First-principles data

Crystal; System; Method; Remark; Change in specific resistance relative to the clean grain boundary [fΩ m²]; Specific resistance [fΩ m²]; Average electron reflection coefficient, incident from the (8 -9 1 5) grain [%]; Average electron reflection coefficient, incident from the (4 -3 -1 -15) grain [%]; Landauer conductance per unit area [×10¹⁵ S/m²]
interstitial O at the asymmetric 86° grain boundary (8 -9 1 5)/(4 -3 -1 -15) in hcp Ru; site ranked 74 of 143 from the most stable by a learned potential, 0.97 solute atoms per nm²; PBEsol + Landauer transport; the same calculation in r2SCAN missed its lab check on pure metals' clean boundaries; 0.028; 0.844; 55.0; 60.8; 0.6866